Computed values

SiMe3(NHSiMe3) adsorbed on bare β-Si3N4(0001), coverage 0.67 per nm², reacted: split into Si2C5H16N (on N and Si) and CH3 (on Si), 1 Si-C bond opened | ωB97M-V//r2SCAN+rVV10 (remark: not checked against measurements; the surface is metastable, as it has a lower form; other products may be lower) | reactive chemisorption energy, gas-phase reference (negative = exothermic): -5.72 eV
MgCp2 adsorbed on fluorinated wurtzite ZnO(10-10), with 11.9 F per nm², coverage 0.75 per nm², reacted: split into MgC5H5 (on F and O) and C5H5 (on Zn), 5 Mg-C bonds opened | RPBE-D3//r2SCAN+rVV10 (remark: not checked against measurements; the surface is metastable, as it has a lower form; other products may be lower) | reactive chemisorption energy, gas-phase reference (negative = exothermic): -2.09 eV
EtOH adsorbed on bare amorphous HfO2, coverage 0.84 per nm², reacted: split into C2H5O (on Hf) and H (on O), 1 O-H bond opened | RPBE-D3//r2SCAN+rVV10 (remark: not checked against measurements; one small patch, and a learned potential made the glass; other products may be lower) | reactive chemisorption energy, gas-phase reference (negative = exothermic): -1.70 eV
F<sub>2</sub> on an initially clean (10-10) surface of AlN, coverage 1.08 per nm², reacted: split into 2 × F (on Al), 1 F-F bond opened | HSE06-D3//r2SCAN+rVV10 (remark: not checked against measurements) | reactive chemisorption energy, gas-phase reference (negative = exothermic): -6.88 eV
GeH<sub>4</sub> on an initially clean (10-10) surface of GaN, coverage 1.01 per nm², reacted: split into GeH3 (on N) and H (on Ga), 1 Ge-H bond opened | rev-vdW-DF2//r2SCAN+rVV10 (remark: not checked against measurements; other products may be lower) | reactive chemisorption energy, gas-phase reference (negative = exothermic): -1.83 eV
NF<sub>3</sub> on the Si(100)-(2×1):F surface, one F on every dimer atom, coverage 0.85 per nm², reacted: split into N (on Si) and 3 × F (on Si), 3 F-N bonds opened | RPBE-D3//r2SCAN+rVV10 (remark: not checked against measurements; other products may be lower) | reactive chemisorption energy, gas-phase reference (negative = exothermic): -11.17 eV
H<sub>2</sub>O<sub>2</sub> on an initially clean (110) surface of GaAs, coverage 0.74 per nm², reacted: split into OH2 (on Ga) and O (on As and Ga), 1 O-O and 1 O-H bonds opened and 1 O-H bond formed | rev-vdW-DF2//r2SCAN+rVV10 (remark: the same calculation in r2SCAN+rVV10 missed its lab check; other products may be lower) | reactive chemisorption energy, gas-phase reference (negative = exothermic): -3.40 eV
NF<sub>3</sub> on fluorinated bixbyite In<sub>2</sub>O<sub>3</sub>(111) (3.4 bridging F/nm²), coverage 0.56 per nm², reacted: split into NO (with O from the surface, unbound) and 3 × F (on In), 3 F-N bonds opened | RPBE-D3//r2SCAN+rVV10 (remark: not checked against measurements; other products may be lower) | reactive chemisorption energy, gas-phase reference (negative = exothermic): -4.02 eV
Zr(NMe2)4 adsorbed on fluorinated anatase TiO2(101), with 5.2 terminal F and 5.2 bridging F per nm², coverage 0.86 per nm², reacted: ZrC8H24N4F (with F from the surface, on F and Ti) | r2SCAN+rVV10 (remark: not checked against measurements; other products may be lower) | reactive chemisorption energy, gas-phase reference (negative = exothermic): -2.22 eV
phenol adsorbed on bare monoclinic ZrO2(-111), coverage 0.75 per nm², reacted: split into C6H5O (on Zr) and H (on O), 1 O-H bond opened | RPBE-D3//r2SCAN+rVV10 (remark: other products may be lower) | reactive chemisorption energy, gas-phase reference (negative = exothermic): -1.74 eV